## Ba-Ta co-doped Pbcn HfO₂ (6.25 cat.% Ba, 12.5 cat.% Ta), unstressed, disorder represented by a single Hf₂₆Ta₄Ba₂O₆₄ quasirandom cell
r²SCAN+rVV10 results
effective number of nearest neighbors of O: 2.7
average bond length of O: 2.072 angstrom

## HfO₂ in the tetragonal P42/nmc phase with 6.25% barium and 6.25% tungsten substitution on the cation sublattice, unstressed, disorder represented by a single Hf₂₈Ba₂W₂O₆₄ quasirandom cell
r²SCAN+rVV10 results
remark: the tetragonal cell is distorted, and is tetragonal only on average
effective number of nearest neighbors of O: 3.0
average bond length of O: 2.111 angstrom

## Pca2₁ Hf₀.₅Zr₀.₅O₂ with 12.5% Ho on cation sites, compensated by vacancies on 3.12% of O sites, unstressed, disorder represented by a single Hf₁₄Zr₁₄Ho₄O₆₂ quasirandom cell
r²SCAN+rVV10 results
effective number of nearest neighbors of O: 3.4
average bond length of O: 2.144 angstrom

## antipolar orthorhombic (Pbca) ZrO₂ co-doped with 3.12 cat.% Ba and 3.12 cat.% Mo, unstressed, disorder represented by a single Zr₃₀BaMoO₆₄ quasirandom cell
r²SCAN+rVV10 results
effective number of nearest neighbors of O: 3.3
average bond length of O: 2.138 angstrom

## tetragonal (P42/nmc) Hf0.5Zr0.5O2 with Sr on 6.25% of the cation sites and compensating vacancies on 3.12% of the O sites, clamped to the polar phase's (001) plane at +2% biaxial strain, in its own lowest orientation, one quasi-random Hf15Zr15Sr2O62 cell
r²SCAN+rVV10 results
remark: the tetragonal cell is distorted, and is tetragonal only on average
effective number of nearest neighbors of O: 3.2
average bond length of O: 2.147 angstrom

## antipolar orthorhombic (Pbca) ZrO₂ co-doped with 12.5 cat.% Al and 6.25 cat.% Mo, unstressed, disorder represented by a single Zr₂₆Al₄Mo₂O₆₄ quasirandom cell
r²SCAN+rVV10 results
effective number of nearest neighbors of O: 3.2
average bond length of O: 2.091 angstrom

## ZrO₂ in the tetragonal P42/nmc phase with 3.12% strontium and 6.25% niobium substitution on the cation sublattice, unstressed, disorder represented by a single Zr₂₉Nb₂SrO₆₄ quasirandom cell
r²SCAN+rVV10 results
effective number of nearest neighbors of O: 3.2
average bond length of O: 2.144 angstrom

## t-phase Hf₀.₅Zr₀.₅O₂ (P42/nmc) doped with 6.25% La (cation-site basis) and 3.12% H (anion-site basis), unstressed, disorder represented by a single Hf₁₅Zr₁₅La₂O₆₂H₂ quasirandom cell
r²SCAN+rVV10 results
effective number of nearest neighbors of O: 3.3
average bond length of O: 2.151 angstrom
effective number of nearest neighbors of H: 2.8
average bond length of H: 2.119 angstrom

## antipolar orthorhombic (Pbca) ZrO₂ co-doped with 12.5 cat.% Y and 6.25 cat.% W, unstressed, disorder represented by a single Zr₂₆Y₄W₂O₆₄ quasirandom cell
r²SCAN+rVV10 results
effective number of nearest neighbors of O: 3.3
average bond length of O: 2.135 angstrom

## HfO₂ in the tetragonal P42/nmc phase with 6.25% magnesium and 12.5% niobium substitution on the cation sublattice, unstressed, disorder represented by a single Hf₂₆Nb₄Mg₂O₆₄ quasirandom cell
r²SCAN+rVV10 results
remark: the tetragonal cell is distorted, and is tetragonal only on average
effective number of nearest neighbors of O: 3.1
average bond length of O: 2.104 angstrom

## vacancy-compensated antipolar Pbca-HfO₂ (6.25 cation% Al, 6.25 cation% Gd, 3.12% of O sites vacant), unstressed, disorder represented by a single Hf₂₈Al₂Gd₂O₆₂ quasirandom cell
r²SCAN+rVV10 results
effective number of nearest neighbors of O: 3.3
average bond length of O: 2.111 angstrom

## Pca2₁ Hf₀.₅Zr₀.₅O₂ with 6.25% Ba on cation sites, compensated by vacancies on 3.12% of O sites, -2% biaxial strain relative to the polar phase's (111) plane, lowest-energy orientation for this phase, one Hf₁₅Zr₁₅Ba₂O₆₂ SQS cell
r²SCAN+rVV10 results
effective number of nearest neighbors of O: 3.2
average bond length of O: 2.119 angstrom

## polar orthorhombic (Pca21) Hf₀.₅Zr₀.₅O₂ with Ti on 12.5% of the cation sites, (111) film, biaxial strain ε = -2%, one quasi-random cation arrangement in a Hf₁₄Zr₁₄Ti₄O₆₄ cell
r²SCAN+rVV10 results
effective number of nearest neighbors of O: 3.4
average bond length of O: 2.103 angstrom